First-principles data

Crystal, Symmetry, Method, Bulk modulus [GPa]
Sc3Zn4Sn2, P-62m, r²SCAN, 85
BIn2Sb3, "I-4m2, #119", SevenNet-l3i5 (machine-learned potential), 46
Ir8RhTi3, "P2/m, #10", GGA-PBEsol, 319
Cu2NiPd, "R-3m, #166", GGA-PBEsol, 192
SrZn2Al5, Immm, GGA-PBEsol, 65
FePtCu, Imm2, GGA-PBEsol, 211
AsGa2In2Sb3, "P3m1, #156", MACE-MPA-0 (machine-learned potential), 46
N7Sc5Y2, "C2/m, #12", PET-MAD-S 1.6 (machine-learned potential), 172